Calculated properties

Task: estimate the r²SCAN+U and HSE06 result for MoO(PO4) (Cc).
Answer: elastic constant C44 28.7 GPa, elastic constant C55 76.9 GPa, elastic constant C66 48.2 GPa, elastic constant C15 -67.2 GPa, elastic constant C25 1.7 GPa and elastic constant C35 -24.9 GPa